Calculated properties

Formula  Symmetry  Functional  Average volume per atom [Å³ per atom]
ScZnAlO$_{4}$  R3m  DFT-LDA  11.0